First-principles data

When YNaGe2S4 (P2/m) is calculated with PET-MAD-S 1.6 (machine-learned potential) (remark: without LO-TO splitting), the maximum zone-center phonon frequency (no LO-TO splitting) is 290 1/cm.
When triclinic C₁₂H₁₆Cl₂AuN₄O₂ (P-1) (pressure: 2 GPa) is calculated with r2SCAN+D3(BJ) (remark: doubtful: the average over energy may be far from the value at the Fermi level itself, and can even change the other way), the electronic DOS in a window of about ±0.4 eV centered on the Fermi energy is 0.073 states/eV per atom.
When trigonal Sc₂In₃YN₆ (P3m1) is calculated with DFT (LDA), the ΔHf is -1.32 eV/atom.
When tetragonal HfZr₄Zn₅ (P4/mmm) (+1.6% [100] uniaxial strain, lateral dimensions fixed) is calculated with HSEsol+SOC, the calculated VBM–CBM gap is 0.00 eV.
When Ru4Co2NiAl7 (C2/m) is calculated with rVV10, the electronic DOS in a window of about ±0.4 eV centered on the Fermi energy is 0.451 states/eV per atom.
We ran OFR2 on trigonal SnAu₂InBi (P3m1) and found that its electronic DOS in a window of about ±0.2 eV centered on the Fermi energy is 0.371 states/eV per atom.
When orthorhombic Ti₃V₂Hf₃ (Immm) is calculated with DFT-PBEsol, the atomic volume is 17.3 Å^3/atom.
When monoclinic Hg₂Zn₃Se₃Te₂ (Cm) is calculated with hybrid DFT (HSE06), the a is 14.23 Å, the unit-cell edge length b is 4.274 Å, the length of lattice vector c is 10.48 Å, the density is 6.519 g/cm^3, the average nearest-neighbor distance is 2.552 Å and the angle β between the conventional lattice vectors a and c is 119.4 deg.
When Ag2VGaO4 (C2/m) is calculated with hybrid DFT (HSE06), the largest single-site spin moment (m_max) is 1.804 μB.
We ran DFT-PBEsol on monoclinic TaWAl₆ (C2/m) and found that its density is 7.150 g/cm^3, its average nearest-neighbor distance is 2.690 Å, its a is 9.193 Å, its unit-cell edge length b is 3.865 Å, its length of lattice vector c is 7.552 Å and its angle β between the conventional lattice vectors a and c is 114.2 deg.
When rhombohedral Cd₅S₄Se (R3m) ((0001) biaxial strain, ε = +0.5%) is calculated with Stillinger-Weber (force field), the atomic volume is 25.6 Å^3/atom.
When CeNF (R-3m) is calculated with DFT-PBEsol, the orientationally averaged effective hole mass (harmonic average) is 1.476 m_0.